- pre-reaction complex of the gas-phase ligand exchange Pt(CH2CHCH2)2 + Al(CH3)3 → Pt(CH2CHCH2)(CH3) + Al(CH2CHCH2)(CH3)2, S = 0: ωB97X-D3(BJ) entropy at 298 K and 1 bar relative to the separated reactants -183.9 J/(mol K), Pt-Al distance (additional bond between the two reactants) 2.69 Å, Pt-Al Mayer bond order (additional bond between the two reactants) 0.33, total Hirshfeld charge on the first reactant's atoms 0.30 e
- amorphous InGaZnO4 generated with a cooling rate of 3 K/ps, Zn atom (bonded to 4 O; 3.88 Å from the defect) at interstitial H (charge +1; as a hydroxyl; nearest metals Zn at 2.4 Å, In at 2.6 Å, In at 2.7 Å, Zn at 2.9 Å and Zn at 3.0 Å): HSE06 on r2SCAN geometries (remark: such values missed their lab check; a learned potential made the glass) quadrupole coupling C_Q of ⁶⁷Zn 34.9 MHz
- Si0.5Ge0.5(100), with OH on each dimer's Si and H on its Ge, on alternate sides of the row, reaction OH* + aniline → NHPh* + H2O, 10 Pa gas pressure, 1.22 nm² cell: transition-state theory on HSE06-D3(BJ)//r2SCAN+rVV10 (remark: not checked against measurements; one random arrangement of the alloy; with estimated vibrations) Arrhenius activation energy of desorption of the gaseous product (250 °C) 0.55 eV, log10 of the rate constant of desorption of the gaseous product in s⁻¹ (250 °C) 11.1
- amorphous In-Ga-Zn oxide (In:Ga:Zn = 5:1:6), Zn atom (bonded to 4 O; 3.57 Å from the defect) at an O vacancy holding two H (charge +2; as one H on metal and a hydroxyl; the missing O was bonded to 2 In and 1 Ga; nearest metals Ga at 1.7 Å, In at 2.1 Å, Zn at 3.2 Å, In at 3.3 Å and Zn at 3.4 Å): HSE06 on r2SCAN geometries (remark: such values missed their lab check; a learned potential made the glass) quadrupole coupling C_Q of ⁶⁷Zn -18.8 MHz
- α-cristobalite SiO2(101) surface with 4.9 single silanol groups per nm², band of the antisymmetric C-H stretch of CH2 bonded to two C (mixed with the antisymmetric C-H stretch of CH3 bonded to C; one mode per cell) at the reacting site after the step O-H* + Si(nPr)(OMe)3 → O-Si(nPr)(OMe)2* + MeOH, supercell cross-section 1.6 nm²: rev-vdW-DF2 (remark: such values missed their lab check in r2SCAN+rVV10; the product may have lower forms) harmonic wavenumber 2971 cm-1
- Ti5Si3 (P63/mcm), interstitial oxygen diffusion, along the [001] axis of most rapid transport, exposed to H2O and H2 at 1 bar each, treated as a dilute solid solution with no compound precipitation: RPBE + harmonic transition-state theory on rescaled r2SCAN geometries and vibrations (remark: not checked against measurements; beyond the dilute limit, so only a formal value) log10 of the permeability in atoms/(m s) (100 °C) 25.2, log10 of the permeability in atoms/(m s) (400 °C) 22.7, log10 of the permeability in atoms/(m s) (800 °C) 21.7
- conversion of surface-bound cyclo[C(CH2)CHCHCHCHCH] to cyclo[C(CH)CHCHCHCHCH] by O adatoms, with OH* as co-product, on Mo(110): harmonic transition-state theory on rev-vdW-DF2 (remark: this method missed its lab check on barriers) log10 of the forward rate constant in s⁻¹ (200 °C, per site at unit coverages) -1.9, log10 of the forward rate constant in s⁻¹ (300 °C, per site at unit coverages) 0.7, log10 of the forward rate constant in s⁻¹ (400 °C, per site at unit coverages) 2.5, log10 of the backward rate constant in s⁻¹ (300 °C, per site at unit coverages) 9.4
- pair of neutral Rb and Os atoms in vacuum, lowest electronic state identified: scalar-relativistic r2SCAN energy of the next electron configuration found above the lowest (0.35 Å apart) 0.74 eV, energy of the next electron configuration found above the lowest (0.4 Å apart) 0.38 eV, energy of the next electron configuration found above the lowest (1 Å apart) 0.44 eV, energy of the next electron configuration found above the lowest (1.4 Å apart) 0.35 eV, energy of the next electron configuration found above the lowest (1.5 Å apart) 0.21 eV, energy of the next electron configuration found above the lowest (1.6 Å apart) 0.61 eV
- hydroxylated α-Al2O3(0001), with 15.3 bridging OH per nm², reaction O-H* + WF6 → O-WF5* + HF (first ligand exchange), 1.37 nm² cell: transition-state theory on r2SCAN+rVV10 (remark: this method missed its lab check on barriers; the products lie above the transition state) log10 of the rate constant of crossing the barrier in s⁻¹ (from an intermediate, 100 °C) 7.0, log10 of the rate constant of crossing the barrier in s⁻¹ (from an intermediate, 200 °C) 8.4, log10 of the rate constant of crossing the barrier in s⁻¹ (from an intermediate, 300 °C) 9.3, log10 of the rate constant of crossing the barrier in s⁻¹ (from an intermediate, 400 °C) 10.0
- monoclinic HfO2 (P21/c), F on O's site next to interstitial F, charge +1, spin 1/2, on the O site with 3 Hf at a mean 2.08 Å, about C1 symmetry, nucleus: Hf with 7 O at 2.05 to 2.24 Å, 3.06 Å from the atom with the most spin: DD-PBE0 on HSE06 geometries (remark: a lower, rearranged state exists) net spin on the atom (in its Voronoi cell) -0.006 electrons
- Si(111), with one H on each top Si atom, etch step (*Si)Si(OH)3 + H2O(g) + NH3(g) → *SiH + NH3(g) + Si(OH)4(g) (H2O breaking the last Si-Si back bond, with NH3 as the proton's relay; once the site has reacted with 2 H2O), 1.15 nm² cell: HSE06-D3(BJ)//r2SCAN+rVV10 (remark: its k-points omit Γ, so the gap may be too wide) calculated gap of the thin slab with its surface states (before the step) 1.93 eV, highest occupied level of the slab (before the step, relative to vacuum) -5.13 eV, lowest unoccupied level of the slab (before the step, relative to vacuum) -3.20 eV
- Ti at the Σ13 (431)[-111] symmetric tilt grain boundary in fcc Cu, substituting for Cu, 3.07 solute atoms per nm²: r2SCAN + Landauer transport (remark: this method missed its lab check on pure metals' clean boundaries; may not be converged) specific resistance added to the clean boundary's 0.344 fΩ m², specific resistance 0.485 fΩ m², mean electron reflection probability 35.9 %, Landauer conductance per area 0.7403 ×10¹⁵ S/m²
- amorphous In-Ga-O with In:Ga = 1:1, O atom (bonded to 2 In and 1 Ga; 4.00 Å from the defect) at an O vacancy holding one H (charge +1; as H on metal; the missing O was bonded to 3 In and 1 Ga; nearest metals Ga at 1.9 Å, In at 2.2 Å, In at 2.5 Å, In at 2.8 Å and In at 3.2 Å): LAK on r2SCAN geometries (remark: such values missed their lab check; a learned potential made the glass) quadrupole coupling C_Q of ¹⁷O 5.13 MHz
- amorphous In-Ga-Zn-O (In:Ga:Zn = 2:2:1), Zn atom (bonded to 4 O at 1.91 to 2.09 Å), quenched, defect-free, sample ID 3: DFT (r2SCAN) (remark: such values missed their lab check; a learned potential made the glass) quadrupole coupling C_Q of ⁶⁷Zn 28.5 MHz, field-gradient asymmetry η 0.53
- Gd,Ti-codoped polar orthorhombic (Pca2_1) ZrO2 with Gd on 6.25% and Ti on 3.12% of the cation sites and compensating vacancies on 1.56% of the O sites, stress-free, one Zr29Gd2TiO63 SQS, homogeneous ferroelectric reversal along the tetragonal-mediated path: HSE06 on r2SCAN+rVV10 geometries (remark: not checked against measurements) switching barrier 20.4 meV per formula unit
- the reaction Ti(N(CH3)2)3(NH2)(Cp)* → Ti(N(CH3)2)2(NH2)(Cp)* + N(CH3)2* on N/Ti-terminated TiN(100): r2SCAN+rVV10//rev-vdW-DF2 (remark: this method puts whole depositions too far uphill) reaction energy (each species adsorbed separately) -1.32 eV